{"compound": "H-capped GaP(001)-2×2", "system": "neutral Cd atom on Ga's site, one hydrogen atom per dimer, 1.18 nm² surface cell", "method": "rev-vdW-DF2//r²SCAN+rVV10", "remark": "r2SCAN+rVV10 missed its lab check", "segregation energy from the tenth atomic layer to the second atomic layer (negative if favourable) [eV]": -0.49, "segregation energy from the tenth atomic layer to the fourth atomic layer (negative if favourable) [eV]": -0.40, "segregation energy from the tenth atomic layer to the sixth atomic layer (negative if favourable) [eV]": 0.00, "segregation energy from the tenth atomic layer to the eighth atomic layer (negative if favourable) [eV]": -0.08}